Computed values

compound	symmetry	method	remark	formation energy from the elements [eV per atom]
hexagonal SnInAg	P63mc, no. 186	mBEEF	doubtful: it includes the strain energy of another functional's geometry	0.00
tetragonal CuLi5	P4/mmm, no. 123	HSE06	-	0.01
hexagonal ZnPd3	P-6m2, no. 187	r2SCAN	-	-0.27
orthorhombic MoSc3	Immm, no. 71	HSE06	-	0.18